Simulation summary

DFT-r2SCAN run on C segregated at the Σ5 (210)[001] symmetric tilt grain boundary in fcc Au, area per solute atom of 0.76 nm² (remark: this method missed its lab check) finished: minimum segregation energy over all sites, relative to an interstitial site in bulk Au (negative if bound) = -0.70 eV